Calculated properties

r2SCAN+U predicts that scheelite-type ErCrO₄ has a mean Bader basin volume (Er) of 12.1 Å³, a mean Bader basin volume (Cr) of 7.1 Å³ and a mean Bader basin volume (O) of 12.3 Å³.

r²SCAN predicts that Ti8FeAu3 (P4/mmm) has a mean Bader basin volume (Ti) of 13.1 Å³, a mean Bader basin volume (Fe) of 17.9 Å³ and a mean Bader basin volume (Au) of 23.0 Å³.

r2SCAN+U+rVV10 predicts that RbCuCl3 (C2/c) has a mean Bader basin volume (Rb) of 27.5 Å³, a mean Bader basin volume (Cu) of 10.5 Å³ and a mean Bader basin volume (Cl) of 28.6 Å³.

r²SCAN gives zircon-type ScVO4 (I41/amd) a mean Bader basin volume (Sc) of 8.4 Å³, a mean Bader basin volume (V) of 7.3 Å³ and a mean Bader basin volume (O) of 13.7 Å³.